At the r²SCAN level, orthorhombic GaCu2Sr2 (Immm) shows a number of 3d electrons per copper atom in filled states of 9.8, an occupied Cu 3d band center relative to the Fermi level of -2.98 eV, a number of 4s electrons per gallium atom in filled states of 1.6, an occupied Ga 4s band center relative to the Fermi level of -6.20 eV, a number of 4p electrons per gallium atom in filled states of 3.3 and an occupied Ga 4p band center relative to the Fermi level of -1.94 eV.
At the HSE06 level, monoclinic CsAsCl4 (P21) shows a computed band-gap energy of 3.72 eV.
At the r²SCAN+rVV10 level, monoclinic HfPu2Rb3Te6 (C2/m) shows a nearest-neighbour bond length d(Hf–Te) of 2.94 Å, a nearest-neighbour bond length d(Pu–Te) of 3.17 Å and a nearest-neighbour bond length d(Rb–Te) of 3.56 Å.
At the r²SCAN+U level, Ni(NO3)3 (Ima2) shows a modulus of rigidity of 7.7 GPa, an E-modulus of 20.8 GPa, a Poisson ratio (ν) of 0.36, a density ρ of 1.97 g/cm^3, an incompressibility K of 24.1 GPa and an elastic anisotropy (universal index) of 11.
At the r²SCAN+rVV10 level, tetragonal Bi2Sn2Hg (P4/mbm) shows a Hg 5d partial density of states at the Fermi level per eV per Hg atom of 0.009, a Sn 5s partial density of states at the Fermi level per eV per Sn atom of 0.087, a Sn 5p partial density of states at the Fermi level per eV per Sn atom of 0.33, a Bi 6s partial density of states at the Fermi level per eV per Bi atom of 0.031 and a Bi 6p partial density of states at the Fermi level per eV per Bi atom of 0.55.
According to r²SCAN with spin–orbit coupling, rhombohedral Ni15Mg2La2 (R-3m) has a magnetocrystalline anisotropy coefficient of 0.38 MJ/m³, a magnetocrystalline anisotropy energy of 0.040 meV per magnetic atom, a μ₀H_K of 3.9 T, a κ (magnetic hardness) of 2.85, a BH_max limit of 12 kJ/m³ and a spin contribution to the magnetization of 0.24 T.
At the r²SCAN level, trigonal PtCsAtO6 (P312) shows a Bader volume averaged over Cs sites of 37.1 Å3, a Bader volume averaged over Pt sites of 12.2 Å3, a Bader volume averaged over At sites of 12.8 Å3 and a Bader volume averaged over O sites of 15.8 Å3.
According to r²SCAN, tetragonal InMg2AgS4 (I-42m) has a K0 of 59 GPa.
According to r²SCAN, MnPd5Pt6 (Immm) has a N(EF) with SOC of 1.40 per eV per atom.
At the r²SCAN+rVV10 level, C12H12Eu2O16 (P-1) shows an absolute difference between majority- and minority-spin VBM energies of 0.09 eV and an energy of the other spin channel's band edge above the conduction band minimum of 2.96 eV.
According to r²SCAN, hexagonal Pt2Ni3La (P6/mmm) has a Bader volume averaged over La sites of 19.6 Å3, a Bader volume averaged over Ni sites of 13.3 Å3 and a Bader volume averaged over Pt sites of 18.8 Å3.
According to r²SCAN, rhombohedral InPt3Ca2 (R-3m) has a colour parameter L* of 83, a CIELAB a* of 4, a CIELAB b* of 8 and a CIELAB chroma C* of 9.
According to r²SCAN, tetragonal PtK3H5 (P4/mbm) has a computed direct gap Eg,dir with spin-orbit coupling included of 3.64 eV.
At the r²SCAN level, hexagonal Sn3AlSc5 (P63/mcm) shows a total magnetic moment per atom of 0.00 Bohr magnetons per atom.
According to r²SCAN, tetragonal Rh4SrP2 (P42/mnm) has a number of 4d electrons per rhodium atom in filled states of 8.4, an occupied Rh 4d band center relative to the Fermi level of -2.80 eV, a number of 3p electrons per phosphorus atom in filled states of 3.6 and an occupied P 3p band center relative to the Fermi level of -4.81 eV.
According to r²SCAN, orthorhombic TaUN2 (Pnma) has a total magnetic moment per atom of 0.00 Bohr magnetons per atom.